Co3PtCu3 (R3m), (11-20) surface, 5.1 Å film
functional: DFT (r2SCAN)
work function: 4.5 eV

intermetallic ScHfAu4(010) slab (C2/m, #12), 3.5 Å film
functional: hybrid DFT (HSE06)
work function: 4.2 eV

intermetallic FePd2Ni6(010) slab (C2/m, #12), 3.6 Å film
functional: hybrid DFT (HSE06)
work function: 4.4 eV

intermetallic La2Fe3(10-10) slab (P-3m1, #164), 10.5 Å film
functional: DFT (r2SCAN)
remark: doubtful
work function: 3.1 eV

intermetallic MgTi(101) slab (P4/nmm, #129), 16.4 Å film
functional: SCAN+rVV10
work function: 3.7 eV

intermetallic RhPt3(100) slab (I4/mmm, #139), 7.8 Å film
functional: DFT (r2SCAN)
work function: 5.5 eV

SiTe (R-3m, #166), 2D sheet, 1 layer
functional: rev-vdW-DF2
remark: doubtful
work function: 3.9 eV

AuCu3Sn4 (P-3m1), (10-10) surface, 3.6 Å film
functional: DFT-PBEsol
work function: 4.4 eV

MgZrSe2 (magnesium zirconium selenide) (P63/mmc, #194), (10-10) slab, 9.6 Å film
functional: hybrid DFT (HSE06)
work function: 3.8 eV

pyrite PdN2(001) slab, 12.1 Å film
functional: DFT (r2SCAN)
work function: 4.1 eV

Au7In6Sb2 (gold indium antimonide) (P-3m1, #164), (0001) slab, 18.7 Å film
functional: SOGGA
work function: 3.9 eV

intermetallic Ti5NbAl6(001) slab (Immm, #71), 17.8 Å film
functional: hybrid DFT (HSE06)
work function: 4.0 eV

TaMoSe4 (Pmma), sheet, 4 layers
functional: rVV10
work function: 5.6 eV

intermetallic Cr4Al, film, in (110) orientation,, about 9 Å thick ({310} on the underlying cubic axes), with V for the outermost Cr
functional: HISS
work function: 3.9 eV

Pd2AgSb (palladium silver antimonide), film, in (110) orientation,, about 9 Å thick (on the ordered crystal's own axes), with Au for the outermost Ag
functional: DFT-PBEsol
work function: 4.9 eV

intermetallic Zr6RuIn(10-10) slab (R-3, #148), 9.3 Å film
functional: hybrid DFT (HSE06)
work function: 3.7 eV